{"formula": "Pt3Pd3Ag3CdIn2", "sg": "Cmm2, no. 35", "xc": "PBEsol", "volume per atom [A^3/atom]": 16}
{"formula": "LaNi2Ga", "sg": "P63/mmc", "xc": "PET-OMat-S (machine-learned potential)", "remark": "without LO-TO splitting", "highest phonon wavenumber at q = 0 (without LO–TO splitting) [cm-1]": 234}
{"formula": "Zr2TiS2Se4", "sg": "P3m1, no. 156", "xc": "PBEsol+DMFT", "max. long-lived d moment (PM state) [Bohr magnetons]": 0.049, "maximum equal-time d-shell moment [Bohr magnetons]": 1.429}
{"formula": "Mn3AuN", "sg": "P-4m2", "xc": "optB88-vdW", "electronic DOS in a window of about ±0.4 eV centered on the Fermi energy [states/eV per atom]": 0.936, "largest atomic spin magnetic moment [Bohr magnetons]": 2.880}
{"formula": "Ti6AgGa intermetallic", "sg": "P-6m2, no. 187", "xc": "r2SCAN", "remark": "doubtful", "phonon-limited basal-plane resistivity at 300 K [μΩ-cm]": 161.7, "ρ_c (phonon-limited, 300 K) [μΩ-cm]": 220.5, "total EPC strength λ": 0.923, "electronic mean free path ℓ at 300 K [nm]": 0.982}
{"formula": "gallium niobate (GaNbO4)", "sg": "C2/m, no. 12", "xc": "PBEsol", "ΔE_f [eV atom⁻¹]": -2.4}
{"formula": "YWO4", "sg": "Cmmm", "case": "-3% biaxial strain in the (001) plane, other dimensions held", "xc": "HSE06", "electronic DOS in a window of about ±0.2 eV centered on the Fermi energy [states/eV per atom]": 0.341, "elastic strain energy [meV atom⁻¹]": 31.62, "⟨σ_∥⟩ (tension positive) [GPa]": -13.71}
{"formula": "ordered InAs0.4Sb0.6", "sg": "R3m, no. 160", "xc": "MACE-MPA-0 (machine-learned potential)", "volume per atom [A^3/atom]": 34}
{"formula": "niobium tungsten vanadium carbide NbWVC3", "sg": "Cm, no. 8", "xc": "HSE06", "electronic DOS in a window of about ±0.2 eV centered on the Fermi energy [states/eV per atom]": 0.375}
{"formula": "ordered CdS0.75Se0.25", "sg": "I4/mmm, no. 139", "case": "uniaxial [100] strain of +2%", "xc": "r2SCAN-L", "elastic strain energy [meV atom⁻¹]": 2.127, "uniaxial stress σ (positive in tension) [GPa]": 1.833}
{"formula": "niobium zirconium carbide NbZr2C", "sg": "Cmcm, no. 63", "case": "(010) biaxial strain, ε_∥ = +3%, ε_⊥ = 0", "xc": "PET-OMat-S (machine-learned potential)", "lowest zone-center optical phonon frequency (negative if imaginary) [cm-1]": -88.61}
{"formula": "zirconium tungstate (ZrW2O8)", "sg": "P-3m1, no. 164", "xc": "LDA", "remark": "doubtful: it includes the strain energy of another functional's geometry", "ΔE_f [eV atom⁻¹]": -2.8}
{"formula": "Sn7Ge3PbSi", "sg": "P3m1, no. 156", "case": "under 3 GPa pressure", "xc": "PBEsol", "volume per atom [A^3/atom]": 29}
{"formula": "coloradoite (mercury telluride)", "case": "-1.5% isotropic strain within the (001) plane", "xc": "r2SCAN", "calculated density [g/cm3]": 7.749, "average distance from each atom to its closest neighbor [angstrom]": 2.838, "shortest Te nearest-neighbour distance [angstrom]": 2.838, "maximum distance from Te to its first-shell neighbors [angstrom]": 2.838, "perpendicular strain ε_⊥ along the (001) normal [%]": 2.080, "experiment": "unstrained HgTe (F-43m): density = 8.079 g/cm³ (single crystal, 290 K)"}
{"formula": "ordered Cd0.6Zn0.4Se0.4Te0.6", "sg": "R3m, no. 160", "xc": "AM05", "volume per atom [A^3/atom]": 30}
{"formula": "K2YInO4", "sg": "P2/m", "xc": "r2SCAN", "volume per atom [A^3/atom]": 15}
{"formula": "scandium indium gallium nitride Sc5InGaN7", "sg": "R3m, no. 160", "xc": "r2SCAN", "m_e* [mₑ]": 0.47}
{"formula": "ordered GaP0.8Sb0.2", "sg": "I-4m2, no. 119", "xc": "HISS", "calculated smallest direct gap [eV]": 1.723}
{"formula": "BaSr2ZrAl2O9", "sg": "P-3m1, no. 164", "case": "-0.5% isotropic strain within the (0001) plane", "xc": "r2SCAN", "lowest zone-center optical phonon frequency (negative if imaginary) [cm-1]": 109.0}
{"formula": "tungsten vanadium nitride WV3N4", "sg": "Pmm2, no. 25", "case": "cell parameters taken from WMo3N4", "xc": "PBEsol+DMFT", "max. long-lived d moment (PM state) [Bohr magnetons]": 0.137, "maximum equal-time d-shell moment [Bohr magnetons]": 1.728, "quasiparticle mass enhancement factor m*/m_b": 1.261}
{"formula": "barium silver titanium fluoride BaAg2TiF8", "sg": "P2/m, no. 10", "case": "under 4 GPa pressure", "xc": "PBEsol", "volume per atom [A^3/atom]": 14}
{"formula": "ordered Ba0.5Sr0.5NbO3", "sg": "Fm-3m, no. 225", "case": "under 7.5 GPa pressure", "xc": "HSE06", "volume per atom [A^3/atom]": 13}
{"formula": "Si4C3Ge", "sg": "P-43m", "case": "+0.5% biaxial strain in the (001) plane", "xc": "PBEsol", "electronic DOS in a window of about ±0.2 eV centered on the Fermi energy [states/eV per atom]": 0.138, "elastic strain energy [meV atom⁻¹]": 0.521, "⟨σ_∥⟩ (tension positive) [GPa]": 1.443}
{"formula": "tungsten nitride W3N", "sg": "P6322, no. 182", "xc": "rev-vdW-DF2", "ΔE_f [eV atom⁻¹]": -0.1}
{"formula": "hafnium indium nitride Hf3InN", "sg": "Pm-3m, no. 221", "xc": "HSE06", "ΔE_f [eV atom⁻¹]": -0.7}
{"formula": "AlSeF", "sg": "C2/m, no. 12", "xc": "HSE06+D3(BJ)", "calculated band-gap energy [eV]": 4.4}
{"formula": "TaFePtPd intermetallic", "sg": "I-4m2, no. 119", "case": "+2% isotropic strain within the (001) plane", "xc": "PBEsol", "volume per atom [A^3/atom]": 15}
{"formula": "hafnium monosulfide (HfS)", "sg": "F-43m, no. 216", "xc": "HSE06", "remark": "doubtful: it includes the strain energy of another functional's geometry", "E − E(P-6m2) [meV atom⁻¹]": 890.4}
{"formula": "calcium platinum selenide Ca2PtSe", "sg": "R-3m, no. 166", "xc": "LDA", "calculated band-gap energy [eV]": 0.8}
{"formula": "Y2ZnPt3 intermetallic", "sg": "R-3m, no. 166", "xc": "HISS", "volume per atom [A^3/atom]": 18}
{"formula": "Ba2MgIn3", "sg": "Cm", "xc": "PBEsol", "volume per atom [A^3/atom]": 32}
{"formula": "rhombohedral barium bismuthate", "case": "+0.75% isotropic strain within the (11-20) plane", "xc": "PET-MAD-S 1.6 (machine-learned potential)", "⟨σ_∥⟩ (tension positive) [GPa]": 0.650}